Simulation summary

GdY₃V₄O₁₆ (#21) by r²SCAN+U (remark: the magnetic order is undecided) → magnetization M 0.29 Bohr magnetons per atom
HoRh₃Ge₇ (#167) by r²SCAN+rVV10 (remark: 4f moments left out) → magnetization M 0.00 Bohr magnetons per atom
MgAu2 (Cmcm) by r²SCAN+rVV10 → magnetization M 0.00 Bohr magnetons per atom
GaAlSb₂ (#160) by r²SCAN+rVV10 → magnetization M 0.00 Bohr magnetons per atom
barium bismuth niobate (#139) by HSE06 → magnetization M 0.00 Bohr magnetons per atom
Sc₂CoGeSi (#12) by GGA-PBEsol → magnetization M 0.00 Bohr magnetons per atom
CsSi₃As₃ (#55) by r²SCAN → magnetization M 0.00 Bohr magnetons per atom
ThWSi2 (Pnma) by r²SCAN → magnetization M 0.00 Bohr magnetons per atom
Ag₇Zr₆F₃₁ (#148) by PBE0 → magnetization M 0.00 Bohr magnetons per atom
pyrochlore samarium dititanate by GGA-PBEsol (remark: 4f moments left out) → magnetization M 0.00 Bohr magnetons per atom
Zn₂SiTe₄ (#82) by r²SCAN → magnetization M 0.00 Bohr magnetons per atom
Nb₂Se₃ (#11) by r²SCAN+rVV10 → magnetization M 0.00 Bohr magnetons per atom
Sc₃O₂N (#71) by r²SCAN → magnetization M 0.00 Bohr magnetons per atom
MgPdF₆ (#225) by r²SCAN → magnetization M 0.00 Bohr magnetons per atom
Nb₄Ru (#12) by r²SCAN → magnetization M 0.00 Bohr magnetons per atom
Sc₂RuAl₃ (#194) by r²SCAN (remark: the magnetic order is undecided) → magnetization M 0.08 Bohr magnetons per atom
AgInSeS (#24) by HSE06 → magnetization M 0.00 Bohr magnetons per atom
Ca2Cu2Sn3 (Cmcm) by r²SCAN → magnetization M 0.00 Bohr magnetons per atom
Sb₂S (#164) by r²SCAN+D4 → magnetization M 0.00 Bohr magnetons per atom
BaIn2As2 (P2/m) by r²SCAN → magnetization M 0.00 Bohr magnetons per atom
CsNaZnTe₂ (#15) by r²SCAN+rVV10 → magnetization M 0.00 Bohr magnetons per atom
K₂Ba₂O₃ (#166) by r²SCAN → magnetization M 0.00 Bohr magnetons per atom
NdIr₂B₂ (#70) by r²SCAN (remark: 4f moments left out) → magnetization M 0.00 Bohr magnetons per atom
SrMg₂Au (#63) by r²SCAN → magnetization M 0.00 Bohr magnetons per atom